Simulation summary

formula & symmetry & functional & result & experimental value \\
\hline
rock-salt PbSe & - & GGA-PBEsol & bulk modulus 54 GPa & bulk modulus 47.7 GPa (cubic, from elastic constants) \\
delta-Al3Ni2 & No. 164 & LDA & volume 13.0 Å³ per atom & - \\